Computed values

Crystal, System, Functional, Remark, "Defect formation energy with the hydrogen-passivated site as the starting structure, charge +1 [eV]", "Defect formation energy with the hydrogen-passivated site as the starting structure, charge 0 [eV]", "Defect formation energy with the hydrogen-passivated site as the starting structure, charge -1 [eV]"
N3≡Ga• dangling bond near the Si3N4/GaN(1-100) interface, "interface 1, 0.6 Å on the GaN side, EF = EV of GaN, μ referenced to H2 molecules", DFT-HSE06, one site in one model; not checked against measurements, -2.32, 0.74, 4.33